{"formula": "GaS/MgPSe₃ van der Waals heterostructure", "xc": "r²SCAN+rVV10 with HSE06 band edges", "remark": "this method failed a lab check: barrier for holes", "valence band offset ΔE_v (positive if lower in GaS) [eV]": 0.225}
{"formula": "a-SiO₂ deposited on 1L-MoS₂", "xc": "dielectric-dependent PBE0", "remark": "a learned potential made the glass; this method failed its lab check", "calculated E_g,ins [eV]": 9.830}
{"formula": "Cd0.75Mg0.25Se/GaSb on GaSb(110)", "xc": "HSE06 + spin-orbit coupling", "valence band offset ΔE_v (positive if lower in GaSb) [eV]": -1.675, "calculated band gap of Cd₀.₇₅Mg₀.₂₅Se [eV]": 1.810, "calculated band gap of GaSb [eV]": 0.593}
{"formula": "Ru(0001) on PbF2(110) (fluorite structure)", "xc": "r²SCAN+rVV10", "equilibrium interface separation d_eq [Å]": 2.19}
{"formula": "Fd-3m LaPt2(111) on R-3c IrF3(01-12)", "xc": "r²SCAN+rVV10", "minimum atom–atom distance between film and substrate [Å]": 2.50, "interfacial dipole [eV]": -5.16}
{"formula": "a-B₀.₆Ta₀.₄O₁.₉ deposited on GaN", "xc": "DFT (r2SCAN)", "remark": "a learned potential made the glass", "mass density of the insulator [g/cm³]": 4.281, "ion-clamped dielectric constant of the insulator": 2.887}
{"formula": "I-42d MgSiAs2(001) on I-42m Cu2ZnSiTe4(001)", "xc": "r²SCAN+rVV10 with HSE06 band edges", "valence band offset ΔE_v (positive if lower in Cu₂ZnSiTe₄) [eV]": 0.13, "conduction band offset ΔE_c (positive if lower in Cu₂ZnSiTe₄) [eV]": 1.01}
{"formula": "a-Zr₀.₆Hf₀.₄O₂ deposited on GaN", "xc": "dielectric-dependent PBE0", "remark": "a learned potential made the glass", "calculated E_g,ins [eV]": 5.632}
{"formula": "film of cubic YB₁₂ (111) on fcc Rh (111)", "xc": "r²SCAN+rVV10", "work per unit area to separate the interface into two free surfaces [J m-2]": 5.92, "minimum atom–atom distance between film and substrate [Å]": 2.14, "work function of YB₁₂ minus that of Rh [eV]": 0.65}
{"formula": "Zr₅Si₃/Si (100), with segregated Ge", "xc": "DFT (r2SCAN)", "interfacial energy [J m-2]": 0.89}
{"formula": "Ccce AuSn4(010) on P4mm BaTiO3(100)", "xc": "r²SCAN+rVV10", "remark": "this method failed a lab check: work of separation", "work per unit area to separate the interface into two free surfaces [J m-2]": 0.66}
{"formula": "film of rhombohedral As (0001) on β′-TaRu (101)", "xc": "r²SCAN+rVV10", "work per unit area to separate the interface into two free surfaces [J m-2]": 2.12, "minimum atom–atom distance between film and substrate [Å]": 2.42, "work function of As minus that of TaRu [eV]": -0.21}
{"formula": "Hf₂Ni/β-Ga₂O₃ (001)", "xc": "r²SCAN with HSE06 band edges", "remark": "this method failed its lab check", "n-SBH [eV]": -0.10, "p-SBH [eV]": 4.28}
{"formula": "cubic GaSb (100) on top of cubic InAs (100), coincidence cell 3", "xc": "hybrid DFT (HSE06)", "remark": "this method missed its lab check", "conduction band offset ΔE_c (positive if lower in InAs) [eV]": 0.97, "measured": "the interface of GaSb with InAs: conduction band offset = 0.92 eV (in size)"}
{"formula": "film of hexagonal Ru (10-10) on cubic PbS (100)", "xc": "r²SCAN+rVV10", "minimum atom–atom distance between film and substrate [Å]": 2.32, "interfacial dipole [eV]": 0.60}
{"formula": "ErAs/BP (110)", "xc": "r²SCAN with HSE06 band edges", "remark": "this method failed a lab check: a barrier's change between two contacts on one III–V crystal; this method failed a lab check: a barrier's change between two nitrides or other such compounds on Si or Ge; 4f levels left out", "n-SBH [eV]": 1.36, "p-SBH [eV]": 0.59}
{"formula": "orthorhombic Sb₂Se₃ (101) on top of rhombohedral KPrO₂ (10-14)", "xc": "r²SCAN+rVV10 with HSE06 band edges", "remark": "4f levels left out", "valence band offset ΔE_v (positive if lower in KPrO₂) [eV]": 0.87, "conduction band offset ΔE_c (positive if lower in KPrO₂) [eV]": -2.81}
{"formula": "film of cubic CuI (110) on ferroelectric orthorhombic ZrO₂ (110)", "xc": "r²SCAN+rVV10", "work per unit area to separate the interface into two free surfaces [J m-2]": 0.62, "minimum atom–atom distance between film and substrate [Å]": 1.87, "interfacial dipole [eV]": 1.23}
{"formula": "tetragonal CuGaSe₂ (110) on top of cubic GaP (110)", "xc": "r²SCAN+rVV10 with HSE06 band edges", "valence band offset ΔE_v (positive if lower in GaP) [eV]": 0.16}
{"formula": "P4/nmm CuMnAs(100) on P63/mmc BN(0001)", "xc": "r²SCAN+rVV10", "minimum atom–atom distance between film and substrate [Å]": 3.21, "interfacial dipole [eV]": 0.65}
{"formula": "Sc_Ni substitutional defect at the interface between NiSi₂(110) and Si(110)", "case": "1.59×10¹⁴ atoms/cm²", "xc": "hybrid DFT (HSE06)", "remark": "another sort of site lies lower; a lone dopant may differ; an idealized interface; the same calculation in r2SCAN failed its lab check", "bulk-to-interface segregation energy ΔE_seg (NiSi₂ bulk reference) [eV]": -1.29, "change in electron barrier height upon doping [eV]": -0.19}
{"formula": "amorphous La2Si2O7 on GaN", "xc": "r²SCAN with hybrid band edges", "remark": "a learned potential made the glass; this method failed a lab check: barrier for electrons", "ΔE_c (La₂Si₂O₇ relative to GaN) [eV]": 2.631}
{"formula": "In₀.₆₈₇₅Al₀.₃₁₂₅As₀.₁₈₇₅P₀.₈₁₂₅/In₀.₉₃₇₅Ga₀.₀₆₂₅P₀.₈₁₂₅Sb₀.₁₈₇₅ heterostructure (substrate: InP(001))", "xc": "HSE06 + spin-orbit coupling", "conduction band offset ΔE_c (positive if lower in In₀.₆₈₇₅Al₀.₃₁₂₅As₀.₁₈₇₅P₀.₈₁₂₅) [eV]": -0.381, "valence band offset ΔE_v (positive if lower in In₀.₉₃₇₅Ga₀.₀₆₂₅P₀.₈₁₂₅Sb₀.₁₈₇₅) [eV]": -0.405, "calculated band gap of In₀.₆₈₇₅Al₀.₃₁₂₅As₀.₁₈₇₅P₀.₈₁₂₅ [eV]": 1.697, "calculated band gap of In₀.₉₃₇₅Ga₀.₀₆₂₅P₀.₈₁₂₅Sb₀.₁₈₇₅ [eV]": 0.912}
{"formula": "Nb(110) on ZrO2(101) (tetragonal zirconia structure)", "xc": "r²SCAN+rVV10 with HSE06 band edges", "n-SBH [eV]": 1.38}